First-principles data

HfTiN2 [P4/mmm] was studied in PBEsol + SOC, where its ωp equals 7.9 eV, its root mean square electron velocity on the Fermi surface equals 0.80 ×10⁶ m/s, its N_↑(EF) + N_↓(EF) equals 0.40 per eV per atom, its λep equals 0.85, its transport e-ph coupling strength (λtr) equals 1.16 and its phonon energy at which the cumulative transport electron-phonon coupling reaches half its total equals 22 meV. Within r2SCAN meta-GGA, Ho2RhSi3 [P63/mmc] is found to have an ωp of 2.9 eV, a root mean square electron velocity on the Fermi surface of 0.50 ×10⁶ m/s, a logarithmic average phonon frequency ω_log of 19 meV, a ħω̄_2 of 25 meV, a product λ⟨ω²⟩ of electron-phonon coupling strength and mean-square phonon energy of 160 meV² and a phonon energy ħω where cumulative λ(ω) reaches λ/2 of 19 meV. Within PBEsol + SOC, half-Heusler MgCuBi is found to have an ωp of 3.4 eV, a root mean square electron velocity on the Fermi surface of 0.73 ×10⁶ m/s, a N_↑(EF) + N_↓(EF) of 0.17 per eV per atom, a λep of 0.18, a transport e-ph coupling strength (λtr) of 0.17 and a phonon energy at which the cumulative transport electron-phonon coupling reaches half its total of 9.9 meV. Y2MgGe2 [P4/mbm] was studied in r2SCAN meta-GGA, where its ωp equals 2.7 eV, its root mean square electron velocity on the Fermi surface equals 0.51 ×10⁶ m/s, its N_↑(EF) + N_↓(EF) equals 0.24 per eV per atom, its λep equals 0.19, its transport e-ph coupling strength (λtr) equals 0.21 and its phonon energy at which the cumulative transport electron-phonon coupling reaches half its total equals 19 meV. Sc3GeS2 [Immm] was studied in r2SCAN meta-GGA, where its Drude plasma frequency in the a direction equals 4.0 eV, its plasma frequency along the b axis equals 4.4 eV and its ħω_p,c equals 4.0 eV. BaZnIn2Sn [I4mm] was studied in r2SCAN meta-GGA, where its ωp equals 3.4 eV, its root mean square electron velocity on the Fermi surface equals 0.76 ×10⁶ m/s, its logarithmic average phonon frequency ω_log equals 8.9 meV, its ħω̄_2 equals 11 meV, its product λ⟨ω²⟩ of electron-phonon coupling strength and mean-square phonon energy equals 37 meV² and its phonon energy ħω where cumulative λ(ω) reaches λ/2 equals 8.9 meV. Within r2SCAN meta-GGA, CoGa4Al [I4/mcm] is found to have a Drude plasma frequency in the a direction of 2.8 eV and a ħω_p,c of 3.2 eV. Within r2SCAN meta-GGA, fluorite-type AuGa2 is found to have an ωp of 7.7 eV, a root mean square electron velocity on the Fermi surface of 1.22 ×10⁶ m/s, a logarithmic average phonon frequency ω_log of 8.8 meV, a ħω̄_2 of 13 meV, a product λ⟨ω²⟩ of electron-phonon coupling strength and mean-square phonon energy of 96 meV² and a phonon energy ħω where cumulative λ(ω) reaches λ/2 of 9.1 meV. Mg2IrAg2 [I4/mmm] was studied in PBEsol + SOC, where its ωp equals 5.7 eV, its root mean square electron velocity on the Fermi surface equals 0.83 ×10⁶ m/s, its N_↑(EF) + N_↓(EF) equals 0.30 per eV per atom, its λep equals 0.22, its transport e-ph coupling strength (λtr) equals 0.23 and its phonon energy at which the cumulative transport electron-phonon coupling reaches half its total equals 9.9 meV. Within r2SCAN meta-GGA, MgRhIr2 [Imm2] is found to have an ωp of 5.6 eV, a root mean square electron velocity on the Fermi surface of 0.60 ×10⁶ m/s, a N_↑(EF) + N_↓(EF) of 0.48 per eV per atom, a λep of 0.27, a transport e-ph coupling strength (λtr) of 0.34 and a phonon energy at which the cumulative transport electron-phonon coupling reaches half its total of 17 meV. Within r2SCAN meta-GGA, V-phase Sc2AlSi2 is found to have an ωp of 3.3 eV, a root mean square electron velocity on the Fermi surface of 0.49 ×10⁶ m/s, a N_↑(EF) + N_↓(EF) of 0.31 per eV per atom, a λep of 0.27, a transport e-ph coupling strength (λtr) of 0.29 and a phonon energy at which the cumulative transport electron-phonon coupling reaches half its total of 26 meV. Ti5CN4 [Immm] was studied in r2SCAN meta-GGA, where its Drude plasma frequency in the a direction equals 6.6 eV, its plasma frequency along the b axis equals 7.1 eV and its ħω_p,c equals 6.4 eV. Er3Ni6Al2 [Im-3m] was studied in r2SCAN meta-GGA, where its ωp equals 2.3 eV, its root mean square electron velocity on the Fermi surface equals 0.25 ×10⁶ m/s, its logarithmic average phonon frequency ω_log equals 18 meV, its ħω̄_2 equals 21 meV, its product λ⟨ω²⟩ of electron-phonon coupling strength and mean-square phonon energy equals 140 meV² and its phonon energy ħω where cumulative λ(ω) reaches λ/2 equals 18 meV. Within r2SCAN meta-GGA, Cr3Si-type Mo3Al is found to have an ωp of 4.2 eV, a root mean square electron velocity on the Fermi surface of 0.50 ×10⁶ m/s, a N_↑(EF) + N_↓(EF) of 0.41 per eV per atom, a λep of 0.33, a transport e-ph coupling strength (λtr) of 0.34 and a phonon energy at which the cumulative transport electron-phonon coupling reaches half its total of 24 meV. Within DFT (PBEsol), MnAl2 [Cmcm] is found to have a Drude plasma frequency for carriers of each spin separately of 2.1 eV, a N(EF) per spin of 0.24 per eV per atom, a λep in each spin channel of 0.46 and a transport electron-phonon coupling constant for each spin channel of 0.42. Within DFT (PBEsol), Fe11Si5 [Pm-3m] is found to have a ħω_p (majority spin) of 2.1 eV, a density of states at the Fermi energy in the majority spin channel of 0.93 per eV per atom, an EPC constant λ (majority spin) of 0.57, a λtr (majority spin) of 0.65, a spin-resolved plasma frequency (minority channel) of 1.2 eV and a Fermi-level DOS of minority-spin electrons of 0.13 per eV per atom.